DFT results

| compound | symmetry | method | remark | E_form [eV/atom] |
|---|---|---|---|---|
| Cu2Ga | No. 164 | PBEsol+D3 | - | -0.13 |
| LiAgPb2I6 | No. 146 | SCAN | doubtful: it includes the strain energy of another functional's geometry | -0.86 |
| Hf2Pd | No. 140 | vdW-DF3-opt1 | doubtful: it includes the strain energy of another functional's geometry | -0.46 |
| AlZrSiN | No. 186 | DFT-HSE06 | doubtful: it includes the strain energy of another functional's geometry | -0.29 |
| RuIr7 | No. 225 | MS2 | - | -0.03 |
| NbV2Mo | No. 216 | DFT-HSE06 | - | -0.01 |
| Mo2PtAu | Cmmm | MACE-MPA-0 (machine-learned potential) | - | 0.04 |
| HfNbAg | No. 129 | mBEEF | - | -0.11 |
| V3S4Se2 | P3m1 | LAK | doubtful: it includes the strain energy of another functional's geometry | -0.91 |
| Hf2ZrNi4Sb4 | I-42m | DFT-HSE06 | - | -0.76 |
| Cu2InAlSe4 | No. 82 | WC | - | -0.45 |
| MgLaZn2Ge2 | No. 164 | vdW-DF-cx | doubtful: it includes the strain energy of another functional's geometry | -0.44 |